DFT results

UKO₃I (P2₁/m) by r2SCAN -> mean phonon frequency (K) 101 cm-1, mean phonon frequency (U) 145 cm-1, mean phonon frequency (O) 394 cm-1, mean phonon frequency (I) 70 cm-1